formula & space group & functional & frequency of the lowest Γ-point optical mode (negative values denote imaginary frequencies) [1/cm] & mean high-frequency relative permittivity & directionally averaged long-wavelength refractive index \\
\hline
orthorhombic yttrium aluminum gallium nitride YAl$_{2}$GaN$_{4}$ & Pmm2, no. 25 & DFT-PBEsol & 127.1 & 5.972 & 2.444 \\